Computed values

## Ba5(BO3)3(CN) (C2221, #20)
r2SCAN results
rms atomic displacement of barium per Cartesian direction at 298 K: 0.101 Å
rms atomic displacement of boron per Cartesian direction at 298 K: 0.095 Å
rms atomic displacement of carbon per Cartesian direction at 298 K: 0.167 Å
rms atomic displacement of oxygen per Cartesian direction at 298 K: 0.118 Å
rms atomic displacement of nitrogen per Cartesian direction at 298 K: 0.177 Å

## Hg2Cd2ZnSe5 (mercury cadmium zinc selenide) (I-4m2, #119), electrons as charge carriers
HSE06+SOC results
Seebeck coefficient at 600 K and a carrier concentration of 1e+18 cm⁻³: -261 uV/K
Seebeck coefficient at 600 K and a carrier concentration of 1e+19 cm⁻³: -106 uV/K